First-principles data

transition-state theory on r²SCAN+rVV10 (no better than guessing on published processes) run on bare TiN(100) versus amorphous Al2O3 with 7.2 OH per nm², initial uptake of bis(ethylbenzene)molybdenum with no inhibitor, precursor at 10 Pa (remark: this method missed its lab check on sticking probabilities; first steps on ideal surfaces, not a film's selectivity; one patch of a glass that a learned potential made; the limits are for a further step that takes 1 s or no time; the slab has a lower form; this approach missed its lab check on selectivity; uptake on Al2O3 may be too low; uptake on TiN(100) may be too high) finished: lower limit of the base-10 logarithm of the rate of uptake on TiN(100) relative to that on Al₂O₃ at 150 °C = 5.8, lower limit of the base-10 logarithm of the rate of uptake on TiN(100) relative to that on Al₂O₃ at 250 °C = 4.5, lower limit of the base-10 logarithm of the rate of uptake on TiN(100) relative to that on Al₂O₃ at 350 °C = 3.9, log10 of the TiN(100)/Al₂O₃ uptake rate ratio, upper limit, at 150 °C = 9.9, log10 of the TiN(100)/Al₂O₃ uptake rate ratio, upper limit, at 250 °C = 7.3, log10 of the TiN(100)/Al₂O₃ uptake rate ratio, upper limit, at 350 °C = 8.5